Simulation summary

Q: What does HSE06 give for LuNi2Ge2 [I4/mmm] (r2SCAN structure)?
A: The areal ballistic conductance for transport normal to the (001) plane is 0.819 ×10¹⁵ S/m², the areal ballistic conductance for transport normal to the (100) plane is 0.647 ×10¹⁵ S/m², the areal ballistic conductance for transport normal to the (110) plane is 0.624 ×10¹⁵ S/m², the areal ballistic conductance for transport normal to the (101) plane is 0.691 ×10¹⁵ S/m² and the areal ballistic conductance for transport normal to the (111) plane is 0.647 ×10¹⁵ S/m².

Task: estimate the harmonic transition-state theory on r2SCAN+rVV10//rev-vdW-DF2 result for the reaction CH3NHCHCH2* → CH3NHCHCH* + H* on Co/Si-terminated CoSi(100) (remark: the same calculation in rev-vdW-DF2 missed its lab check on barriers; the slab's lower magnetic state isn't used).
Answer: log10 of the forward rate coefficient in s⁻¹ at 200 °C 4.5, log10 of the forward rate coefficient in s⁻¹ at 300 °C 6.3, log10 of the forward rate coefficient in s⁻¹ at 400 °C 7.5, common logarithm of the rate constant of the back reaction in s⁻¹ per site, at 300 °C and unit coverages 9.2 and log10 of the reactive sticking probability at 300 °C 0.0

Task: estimate the LAK result for HfSb2 [P4/nmm] (r2SCAN structure).
Answer: ρ₀λ product along a (constant mean free path approximation) 14.6 ×10⁻¹⁶ Ω m², resistivity–mean free path product for transport along c, constant-λ approximation 53.4 ×10⁻¹⁶ Ω m² and constant-mean-free-path ρλ (harmonic mean over the three principal axes) 19.3 ×10⁻¹⁶ Ω m²

Q: What does HSE06 give for a-InGaZnO (In:Ga:Zn = 1:2:1) with one O atom replaced by F (for E_F at the conduction band minimum and ½F2 and ½O2 reservoirs, at the oxygen site formerly bound to gallium at 1.88, 1.93 and 1.98 Å) (remark: a learned potential made the glass; not checked against measurements; one site in one model; includes a lasting rearrangement of the glass)?
A: The energy required to form the defect in charge state -1 is 1.20 eV.

Task: estimate the r2SCAN+rVV10//rev-vdW-DF2 result for cyclo[C(CC)CCC(CH)CHCH]* → cyclo[C(C)CCC(CC)CHCH]* + H* on Ru(10-15) (remark: the same calculation in rev-vdW-DF2 missed its lab check).
Answer: activation energy (E_a) relative to the adsorbed reactant state 0.81 eV

Task: estimate the RPBE result for Al on the Ru site at the coincidence interface between RuAl(110) and Si-terminated 3C-SiC(111) (one antisite in an interface area of 1.64 nm², surface-cell ratio 13:20, relative rotation 16.1°, mismatch accommodated in SiC (0.8%, -1.3%)) (remark: not checked against measurements; an idealized interface, with no sites tried inside the SiC).
Answer: ΔE_seg for the lowest-energy segregation site, bulk RuAl substitutional reference (negative = attractive) -0.50 eV

Task: estimate the ωB97M-V//r2SCAN+rVV10 result for NiCp2 adsorbed on α-cristobalite SiO2(101) with 4.9 single silanols per nm² (molecular adsorption, coverage 0.61 nm⁻²) (remark: the same calculation in r2SCAN+rVV10 missed its lab check).
Answer: adsorption energy, defined as E(adsorbate/surface) − E(surface) − E(free adsorbate) -0.73 eV

Task: estimate the B3LYP-D4/C-PCM result for NH3-mediated Ge–Si bond hydrolysis in GeH2(SiH3)–SiH3 (SiGe cluster model) in water (adduct-free direct pathway, 1 M etchant, 3 added explicit waters) (remark: this method missed its lab check; ωB97M-V's barriers for Ge and SiGe are far above those from measured etch rates).
Answer: Gibbs free energy at 25 °C of the upper point relative to the lower point (points taken from the ωB97M-V barrier) 148.4 kJ mol⁻¹

Task: estimate the harmonic transition-state theory on optB88-vdW//rev-vdW-DF2 result for the reaction CCCCC* → CCCC* + C* on Si-terminated MnP-type RhSi(011) (axes b < a < c) (remark: the same calculation in rev-vdW-DF2 missed its lab check on barriers).
Answer: log10 of the forward rate coefficient in s⁻¹ at 200 °C -6.0, log10 of the forward rate coefficient in s⁻¹ at 300 °C -2.6, log10 of the forward rate coefficient in s⁻¹ at 400 °C -0.2 and common logarithm of the rate constant of the back reaction in s⁻¹ per site, at 300 °C and unit coverages 3.6

Task: estimate the RPBE + transition-state theory with a kT/h prefactor result for a regular Si-Si bond near the interface of SiO2 on Si(001) (model 3) (1.6 Å into the Si from interface 1, total charge 0, reaction: Si-Si + HF → Si-F + H-Si) (remark: one path at one site in one model; an end point may not be fully relaxed; not checked against measurements).
Answer: lg(k_f/s⁻¹), ZPE-corrected, at 125 °C -7.9, lg(k_f/s⁻¹), ZPE-corrected, at 400 °C 0.9, log10 of the ZPE-corrected reverse rate constant in s⁻¹ at 125 °C -8.7 and log10 of the ZPE-corrected reverse rate constant in s⁻¹ at 400 °C 0.4

Task: estimate the a mean-field microkinetic model on r2SCAN+rVV10//rev-vdW-DF2 (worse than guessing on published processes) result for thermal ALD of CuAl2 on Al-terminated θ-CuAl2(001) from Cu(P(CH3)3)(acac), then Al(CH3)3 (doses: 10 Pa for 2 s then 100 Pa for 10 s, with 5 s purges, acac: acetylacetonate) (remark: this model missed its lab check; the precursor already loosens a ligand as it lands; the model has no sink for the precursor's carbon, so any that stays limits growth; saturation is unsure, as dense layers rebuild the surface; no growth of CuAl2, with solid Al2O3 favoured; that may be false, as this functional puts deposition too far uphill; not yet steady).
Answer: net growth per cycle (GPC) of Al at 200 °C 0.0077 atoms/nm² and net growth per cycle (GPC) of Cu at 200 °C 0.00 atoms/nm²

Q: What does r2SCAN+rVV10 give for Nb on free-standing divacancy graphene (adsorption geometry, 70-atom sheet under periodic boundary conditions)?
A: The work function on the side with the atom is 4.06 eV.

Task: estimate the HSE06 on r2SCAN geometries result for an H atom (of a hydroxyl; nearest O at 0.984 and 1.76 Å; its O has In at 2.04 Å (which has 5 O), In at 2.16 Å (6 O)) at interstitial H (charge -1; as a hydroxyl; nearest metals In at 2.6 Å, In at 2.7 Å, In at 2.9 Å, In at 2.9 Å and Ga at 3.2 Å) in amorphous In-Ga-Zn oxide (In:Ga:Zn = 3:2:1) (remark: such values missed their lab check, which had only other elements; a learned potential made the glass; it may ionize in a larger cell; metals trap two of the electrons, and in HSE06 such forms are almost never as stable as charge +1).
Answer: electric quadrupole coupling constant C_Q of the ²H nucleus 0.232 MHz and quadrupolar asymmetry 0.09

Task: estimate the PBE0-D3(BJ)//ωB97X-D3(BJ) result for the gas-phase dissociative ionization e⁻ + BMe(OtBu) → BMe⁺ + OtBu + 2 e⁻ (remark: not checked against measurements).
Answer: thermochemical threshold at 0 K 13.42 eV

Q: What does ωB97M-V//ωB97X-D3(BJ) give for the gas-phase dissociative electron attachment e⁻ + SbH2Ph → SbHPh + H⁻ (remark: not checked against measurements)?
A: The thermochemical threshold at 0 K is 1.94 eV.

Q: What does r2SCAN+rVV10 give for bis(cyclopentadienyl)dimethylhafnium adsorbed on a full inhibitor layer of trimethoxy(propyl)silane (bound by Si(nPr)(OMe)3 → SiC5H13O2* + CH2O* + ½ H2; 2.0 per nm²), less one molecule per cell, on W (110), bare (1.48 nm² surface unit cell) (remark: the reference layer relaxed to a lower form)?
A: The shortest carbon–tungsten distance, from the molecule to the surface is 2.16 Å, the z(Hf, precursor) − z(top heavy atom, undisturbed layer) is -0.9 Å and the net molecular charge in the adsorbed state (Bader partitioning) is -1.19 e.